Simulation summary

r2SCAN gives ordered Sn0.4Ge0.6Se (space group Immm) an E_form of -0.23 eV/atom.
PBEsol gives TaCu2Al5 (space group I4/mmm) (remark: without LO-TO splitting) an ω_max(Γ) of 348 cm⁻¹.
evGW0@PBEsol predicts that Pb5S3Se2 (space group Immm) has a calculated minimum vertical band gap of 0.455 eV.
PBEsol gives VPdAu (space group Pmmm) (-1% uniaxial strain along [001]) a cell volume per atom of 14.6 Å^3/atom.
MACE-MPA-0+D3(BJ) (machine-learned potential) predicts that SnIBr2 (space group C2/m) has a lowest zone-center optical phonon frequency (negative if imaginary) of 20.85 cm⁻¹.
MACE-MPA-0 (machine-learned potential) gives Sr3Ru2Se7 (space group I4/mmm) (remark: doubtful: it relaxed to a cell whose proportions differ from the given one's by over 8%; without LO-TO splitting) an ω_max(Γ) of 239 cm⁻¹.
r2SCAN gives Ta4W5 (space group C2/m) a density of 18.07 g/cm3, an average distance from each atom to its closest neighbor of 2.750 Å, an a-axis length of 9.774 Å, a unit cell dimension b of 4.530 Å, a unit cell dimension c of 8.374 Å and a conventional unit cell angle β of 125.5 degrees.
SevenNet-l3i5 (machine-learned potential) gives Hf2VCr2N5 (space group R3m) a C44 of 56.86 GPa, a ν_VRH of 0.384, an aggregate compressional wave velocity VP of 5.556 km s⁻¹, a shear sound speed (polycrystalline) of 2.414 km s⁻¹ and an elastic Debye temperature θD of 378.4 K.
GW (G0W0@r²SCAN) predicts that Sr3PbS4 (space group P4/mmm) (keeping the Sr3CaS4 lattice) has a calculated minimum vertical band gap of 2.226 eV.
WC gives ZnTe (space group P4_2/mnm) (+1.5% shear, axes [110] and [001]) a calculated band gap of 1.13 eV. Experimentally, unstrained ZnTe (F-43m) has a band gap of 2.26 eV (bulk).
SevenNet-l3i5 (machine-learned potential) gives HfRhCoGa (space group F-43m) a cell volume per atom of 14.9 Å^3/atom.
r2SCAN predicts that BeCd3TeSe3 (space group R3m) has a mh* (harmonic average over directions) of 0.360 m_e.